Computed values

Formula	Symmetry	System	Theory	Calculated band gap [eV]
rhombohedral AlIr(11-20)	#166	film 8.4 angstroms in thickness	r2SCAN	0.0